Computed values

Calculations on V_O near the SiO2/4H-SiC(1-100) interface (at a depth of 4.4 Å in amorphous SiO2 from interface 1, 2-fold coordinated by Si) with DFT-HSE06 (remark: one site in one model; this method missed its lab check) yield a transition level above valence band of 4H-SiC (+2/0) of 0.61 eV, a transition level below conduction band of 4H-SiC (+2/0) of 2.52 eV, a transition level above valence band of amorphous SiO2 (+2/0) of 2.88 eV and a transition level below conduction band of amorphous SiO2 (+2/0) of 4.59 eV.